When Zr5Mo2 intermetallic (I4/mmm, tetragonal) is calculated with PET-OMAD-S (machine-learned potential), the shear modulus (Hill average) is 20.37 GPa, the Young's modulus (Hill average) is 57.21 GPa, the elastic constant C11 is 144.2 GPa, the elastic constant C12 is 94.64 GPa, the elastic constant C13 is 77.65 GPa and the elastic constant C33 is 117.3 GPa.
When InGa5Bi6 intermetallic (P3m1, trigonal) is calculated with MACE-MPA-0+D3(BJ) (machine-learned potential), the shear modulus (Hill average) is 15.78 GPa, the Young's modulus (Hill average) is 42.79 GPa, the elastic constant C11 is 75.62 GPa, the elastic constant C12 is 38.43 GPa, the elastic constant C13 is 34.48 GPa and the elastic constant C33 is 79.15 GPa.
We ran PET-MAD-S 1.6 (machine-learned potential) on YZrCu2Ge2 (P-6m2) and found that its shear modulus (Hill average) is 58.79 GPa, its Young's modulus (Hill average) is 150.4 GPa, its elastic constant C11 is 210.3 GPa, its elastic constant C12 is 79.11 GPa, its elastic constant C13 is 81.33 GPa and its elastic constant C33 is 138.6 GPa.
We ran MACE-MPA-0+D3(BJ) (machine-learned potential) on the cesium potassium tin oxide CsKSn2O3 (C2, monoclinic) and found that its shear modulus (Hill average) is 10.88 GPa, its Young's modulus (Hill average) is 27.58 GPa, its Poisson's ratio (Hill average) is 0.268, its longitudinal speed of sound in a polycrystal is 2.785 km/s, its transverse speed of sound in a polycrystal is 1.569 km/s and its elastic Debye temperature is 178.8 K.
When LaPt2Cu2 intermetallic (P4/mmm, tetragonal) is calculated with MACE-MPA-0 (machine-learned potential), the shear modulus (Hill average) is 23.26 GPa, the Young's modulus (Hill average) is 64.95 GPa, the elastic constant C11 is 150.3 GPa, the elastic constant C12 is 43.50 GPa, the elastic constant C13 is 108.5 GPa and the elastic constant C33 is 195.8 GPa.
When the thallium scandium telluride TlScTe2 (R3m, rhombohedral) is calculated with DFT (LDA), the shear modulus (Hill average) is 22.66 GPa, the Young's modulus (Hill average) is 57.74 GPa, the elastic constant C11 is 65.88 GPa, the elastic constant C12 is 25.34 GPa, the elastic constant C13 is 30.33 GPa and the elastic constant C33 is 82.48 GPa.
We ran DFT (PBEsol) on CaCuSi2 (P63/mmc) and found that its shear modulus (Hill average) is 32.30 GPa, its Young's modulus (Hill average) is 84.80 GPa, its elastic constant C11 is 139.4 GPa, its elastic constant C12 is 92.32 GPa, its elastic constant C13 is 39.28 GPa and its elastic constant C33 is 95.04 GPa.
When the zinc tungsten nitride Zn3WN4 (I-42m, tetragonal) is calculated with DFT (PBEsol), the shear modulus (Hill average) is 63.09 GPa, the Young's modulus (Hill average) is 167.7 GPa, the elastic constant C11 is 222.4 GPa, the elastic constant C12 is 133.2 GPa and the elastic constant C13 is 135.9 GPa.
We ran PET-OMAD-S (machine-learned potential) on the barium tantalum oxide BaTaO3 (Pm-3m, cubic) and found that its shear modulus (Hill average) is 95.01 GPa, its Young's modulus (Hill average) is 244.7 GPa, its elastic constant C11 is 377.8 GPa, its elastic constant C12 is 99.60 GPa, its elastic constant C44 is 73.30 GPa and its highest zone-centre vibration of the computed cell is 749.7 cm⁻¹.
We ran DFT (PBEsol) on Hg2Zn3S3Te2 (R3m) and found that its shear modulus (Hill average) is 19.69 GPa, its Young's modulus (Hill average) is 52.86 GPa, its elastic constant C11 is 79.69 GPa, its elastic constant C12 is 43.25 GPa, its elastic constant C13 is 37.84 GPa and its elastic constant C33 is 108.1 GPa.
We ran MACE-MPA-0 (machine-learned potential) on the scandium copper selenide ScCuSe2 (P-421m, tetragonal) and found that its shear modulus (Hill average) is 31.55 GPa, its Young's modulus (Hill average) is 81.12 GPa, its elastic constant C11 is 101.4 GPa, its elastic constant C12 is 44.40 GPa, its elastic constant C13 is 48.73 GPa and its elastic constant C33 is 82.84 GPa.
When ZrCuSn intermetallic (P63mc, hexagonal) is calculated with PET-OMat-S (machine-learned potential), the shear modulus (Hill average) is 61.12 GPa, the Young's modulus (Hill average) is 152.8 GPa, the elastic constant C11 is 187.6 GPa, the elastic constant C12 is 72.79 GPa, the elastic constant C13 is 65.10 GPa and the elastic constant C33 is 143.9 GPa.
When CuAgSiSe3 (P21, monoclinic) is calculated with PET-OMat-S (machine-learned potential), the shear modulus (Hill average) is 19.27 GPa, the Young's modulus (Hill average) is 51.78 GPa, the highest zone-centre vibration of the computed cell is 415.1 cm⁻¹, the energy of mixing from Cu2SiSe3 and Ag2SiSe3 in the Cmc21 structure is 4.270 meV/atom, the Poisson's ratio (Hill average) is 0.344 and the longitudinal speed of sound in a polycrystal is 3.949 km/s.
We ran SevenNet-0 (machine-learned potential) on Ca2BiSbO6 (R3, rhombohedral) and found that its shear modulus (Hill average) is 46.68 GPa, its Young's modulus (Hill average) is 122.7 GPa, its elastic constant C11 is 195.8 GPa, its elastic constant C12 is 98.48 GPa, its elastic constant C13 is 77.34 GPa and its elastic constant C33 is 127.3 GPa.
When SrGe2Te3 (P-3m1, trigonal) is calculated with PET-OMAD-S (machine-learned potential), the shear modulus (Hill average) is 27.11 GPa, the Young's modulus (Hill average) is 67.36 GPa, the elastic constant C11 is 75.57 GPa, the elastic constant C12 is 17.31 GPa, the elastic constant C13 is 34.91 GPa and the elastic constant C33 is 68.12 GPa.
When the strontium telluride Sr4Te3 (R-3m, rhombohedral) is calculated with PET-OMat-S+D3(BJ) (machine-learned potential), the shear modulus (Hill average) is 12.78 GPa, the Young's modulus (Hill average) is 32.62 GPa, the elastic constant C11 is 42.04 GPa, the elastic constant C12 is 16.34 GPa, the elastic constant C13 is 16.57 GPa and the elastic constant C33 is 35.99 GPa.
When NbRu4Mo intermetallic (P-6m2, hexagonal) is calculated with PET-OMat-S (machine-learned potential), the shear modulus (Hill average) is 98.06 GPa, the Young's modulus (Hill average) is 261.4 GPa, the Poisson's ratio (Hill average) is 0.333, the longitudinal speed of sound in a polycrystal is 5.977 km/s, the transverse speed of sound in a polycrystal is 2.992 km/s and the elastic Debye temperature is 405.3 K.
We ran DFT (PBEsol) on the calcium yttrium fluoride CaY2F8 (C2/m, monoclinic) and found that its shear modulus (Hill average) is 26.74 GPa, its Young's modulus (Hill average) is 69.61 GPa, its Poisson's ratio (Hill average) is 0.302, its longitudinal speed of sound in a polycrystal is 5.109 km/s and its transverse speed of sound in a polycrystal is 2.723 km/s.
We ran MACE-MPA-0 (machine-learned potential) on the zinc nickel vanadium oxide ZnNi5V4O16 (C2/m, monoclinic) and found that its shear modulus (Hill average) is 60.07 GPa, its Young's modulus (Hill average) is 154.4 GPa, its highest zone-centre vibration of the computed cell is 853.5 cm⁻¹, its energy of mixing from Zn3V2O8 and Ni3V2O8 in the Cmce structure is 1.406 meV/atom, its Poisson's ratio (Hill average) is 0.285 and its longitudinal speed of sound in a polycrystal is 6.574 km/s.
When the magnesium osmium ruthenium oxide Mg2OsRuO8 (P2, monoclinic) is calculated with MACE-MPA-0 (machine-learned potential), the shear modulus (Hill average) is 51.80 GPa, the Young's modulus (Hill average) is 134.8 GPa, the highest zone-centre vibration of the computed cell is 747.7 cm⁻¹, the energy of mixing from MgRuO4 and MgOsO4 in the P2/c structure is -13.85 meV/atom, the Poisson's ratio (Hill average) is 0.301 and the longitudinal speed of sound in a polycrystal is 5.609 km/s.
We ran SevenNet-0 (machine-learned potential) on SrSbAsO6 (P312) and found that its shear modulus (Hill average) is 46.40 GPa, its Young's modulus (Hill average) is 120.2 GPa, its elastic constant C11 is 218.4 GPa, its elastic constant C12 is 96.60 GPa, its elastic constant C13 is 51.38 GPa and its elastic constant C33 is 111.5 GPa.
When SrPt3Ag2 intermetallic (P6/mmm, hexagonal) is calculated with SevenNet-0 (machine-learned potential), the shear modulus (Hill average) is 44.71 GPa, the Young's modulus (Hill average) is 120.1 GPa, the elastic constant C11 is 192.1 GPa, the elastic constant C12 is 92.89 GPa, the elastic constant C13 is 88.05 GPa and the elastic constant C33 is 230.6 GPa.
We ran MACE-MPA-0+D3(BJ) (machine-learned potential) on RbCs2OCl (P4/mbm, tetragonal) and found that its shear modulus (Hill average) is 8.32 GPa, its Young's modulus (Hill average) is 21.77 GPa, its elastic constant C11 is 25.30 GPa, its elastic constant C12 is 13.36 GPa, its elastic constant C13 is 14.71 GPa and its elastic constant C33 is 36.87 GPa.
When Sn4SSe2Te (Cmmm) is calculated with DFT (LDA), the shear modulus (Hill average) is 33.31 GPa, the Young's modulus (Hill average) is 83.74 GPa, the Poisson's ratio (Hill average) is 0.257, the longitudinal speed of sound in a polycrystal is 4.021 km/s, the transverse speed of sound in a polycrystal is 2.300 km/s and the elastic Debye temperature is 256.4 K.